Computed values

BaEu4La (P4/mmm, no. 123) by PBEsol => mean density of states in a window of roughly ±0.2 eV centred on EF 1.772 states/eV per atom, electron spin polarization in an energy window around EF 36.34 %, shear modulus (VRH average) 9.85 GPa, Young's modulus (Voigt–Reuss–Hill average) 24.59 GPa, elastic modulus C11 36.24 GPa, elastic modulus C12 -0.82 GPa
Co4PtNi (P6/mmm, no. 191), at 9 GPa by PBEsol => mean density of states in a window of roughly ±0.2 eV centred on EF 1.041 states/eV per atom, electron spin polarization in an energy window around EF -74.46 %, largest local spin magnetic moment μ_spin 1.747 μB